PBEsol run on HfZrO4 (space group Cmmm) finished: E − E(Pban) = 30.61 meV per atom